Simulation summary

[LAK on r2SCAN geometries] amorphous In-Ga-Zn oxide (In:Ga:Zn = 2:1:1), O atom (bonded to 2 In and 2 Zn; 3.83 Å from the defect) at interstitial H (charge +1; as a hydroxyl; nearest metals Zn at 2.5 Å, In at 2.5 Å, In at 2.6 Å, Ga at 2.7 Å and In at 3.1 Å) (remark: such values missed their lab check; a learned potential made the glass): C_Q(¹⁷O) = 1.54 MHz
[scalar-relativistic LDA] an isolated pair of neutral V and In atoms, lowest electronic state found, classical scattering by the repulsive part of the potential, by centre-of-mass energy (remark: not checked against measurements): cross section for momentum transfer at an energy of 100 eV = 4.40 Å², cross section for momentum transfer at an energy of 300 eV = 2.65 Å², cross section for momentum transfer at an energy of 1000 eV = 1.41 Å², cross section for momentum transfer at an energy of 3000 eV = 0.736 Å²
[LAK on r2SCAN geometries] amorphous oxide with a metal composition of In:Ga:Zn = 1:1:2, In atom (neighbours O at 2.10, 2.11, 2.27 and 2.31 Å; nearest metal Zn at 3.11 Å; 1.95 Å from the defect) with the most spin in its sphere at an O vacancy (charge +1; the missing O was bonded to 2 In and 2 Zn; nearest metals In at 2.0 Å, Zn at 2.0 Å, In at 2.5 Å, Zn at 2.6 Å and Zn at 3.5 Å) (remark: not checked against measurements; a learned potential made the glass; the isotropic part lacks core polarization; this form is never the stable one in HSE06): isotropic hyperfine interaction with the indium-115 nucleus = 4797 MHz, weakest principal hyperfine coupling to the indium-115 nucleus = 4679 MHz, intermediate-magnitude principal value of the ¹¹⁵In hyperfine tensor = 4682 MHz, principal value of A(¹¹⁵In) with the largest magnitude = 5031 MHz
[HSE06] α-quartz SiO2 [P3221], Ge on Si's site, charge -1, spin 1/2, about C1 symmetry, nucleus: O with 2 Si at 1.61 Å, 3.43 Å from the atom with the most spin (remark: a lower, rearranged state exists): ¹⁷O A-tensor eigenvalue of smallest magnitude = -8.93 MHz, principal component of A(¹⁷O) with the second-largest magnitude = -8.95 MHz, ¹⁷O principal hyperfine coupling constant (largest in magnitude) = -11.8 MHz, core contribution to the ¹⁷O Fermi contact term = 0.42 MHz